Calculated properties

Crystal; Symmetry; Functional; Average volume per atom [Å³/atom]
SiSn; P63/mmc; SevenNet-l3i5 (machine-learned potential); 23.1
InScO3; #194; PET-OMat-S (machine-learned potential); 13.2